{"compound": "cluster of 5 Au atoms on a MoSe2 monolayer", "system": "minimum-energy configuration found, non-reacted with the surface", "method": "PBEsol", "remark": "the same calculation in r2SCAN+rVV10 missed its lab check", "binding energy per atom against isolated adatoms (positive if bound) [eV]": 1.24, "energy to detach one atom as an isolated adatom [eV]": 1.37, "energy per atom relative to the bulk metal [eV]": 1.39, "binding energy per atom against free atoms (positive if bound) [eV]": 2.34, "energy to split into adsorbed clusters of 3 and 2 atoms [eV]": 1.57}
{"compound": "2-atom manganese cluster supported on bare β-Si3N4(0001)", "system": "minimum-energy configuration found, non-reacted with the surface", "method": "HSE06+D3(BJ)//r2SCAN+rVV10", "remark": "the same calculation in r2SCAN+rVV10 missed its lab check; the flat form may be barely stable, or a saddle; the surface is metastable, as it has a lower form", "binding energy per atom against isolated adatoms (positive if bound) [eV]": -0.62, "energy to detach one atom as an isolated adatom [eV]": -1.24, "binding energy per atom against free atoms (positive if bound) [eV]": 3.53}
{"compound": "Ru_3/Cl:Si(100)-(2×1), each dimer atom singly Cl-capped", "system": "best structure found, including reacted configurations", "method": "r2SCAN+rVV10", "remark": "this method missed its lab check; an atom lies within the surface; may include a change of the surface itself; it reacts with the surface, and a lower structure may well be missing", "binding energy per atom against isolated adatoms (positive if bound) [eV]": 0.56}
{"compound": "Mg_2 on W(110)-(2×1)-O (0.5 ML, threefold hollow sites)", "system": "best structure found, including reacted configurations", "method": "PBEsol", "remark": "the same calculation in r2SCAN+rVV10 missed its lab check; it reacts with the surface, and a lower structure may well be missing", "binding energy per atom against isolated adatoms (positive if bound) [eV]": 0.13, "energy per atom relative to the bulk metal [eV]": -0.25, "binding energy per atom against free atoms (positive if bound) [eV]": 1.97}
{"compound": "TiN(100)-supported Mg_4 cluster (bare support)", "system": "minimum-energy configuration found, non-reacted with the surface", "method": "PBEsol", "remark": "the same calculation in r2SCAN+rVV10 missed its lab check; a larger cell may hold a lower, longer shape", "binding energy per atom against isolated adatoms (positive if bound) [eV]": 0.61, "energy to detach one atom as an isolated adatom [eV]": 1.12, "energy per atom relative to the bulk metal [eV]": 0.38, "binding energy per atom against free atoms (positive if bound) [eV]": 1.33, "energy to split into adsorbed clusters of 2 and 2 atoms [eV]": 1.34}
{"compound": "RuAl(110)-supported Sn_4 cluster (bare support)", "system": "minimum-energy configuration found, non-reacted with the surface", "method": "RPBE", "remark": "the same calculation in r2SCAN+rVV10 missed its lab check", "binding energy per atom against isolated adatoms (positive if bound) [eV]": -0.04, "energy to detach one atom as an isolated adatom [eV]": 0.06, "binding energy per atom against free atoms (positive if bound) [eV]": 3.77, "energy to split into adsorbed clusters of 2 and 2 atoms [eV]": 0.04}
{"compound": "a 4-atom Nb cluster on bare GaAs(110)", "system": "lowest form found, unreacted with the surface", "method": "r2SCAN+rVV10", "remark": "this method missed its lab check; a much lower form counts as reacted only by a slightly stretched bond; a larger cell may hold a lower, longer shape; rests on an intact structure that is metastable against reacting with the surface; the flat form isn't level", "binding energy per atom against isolated adatoms (positive if bound) [eV]": 0.85, "energy per atom relative to the bulk metal [eV]": 1.64, "binding energy per atom against free atoms (positive if bound) [eV]": 5.12, "energy to split into adsorbed clusters of 2 and 2 atoms [eV]": 1.41}
{"compound": "a 4-atom Cu cluster on bare IrO2(110)", "system": "lowest form found, unreacted with the surface", "method": "PBEsol", "remark": "the same calculation in r2SCAN+rVV10 missed its lab check; may include a change of the surface itself; the thin slab distorts", "binding energy per atom against isolated adatoms (positive if bound) [eV]": 0.54, "energy to detach one atom as an isolated adatom [eV]": 1.01}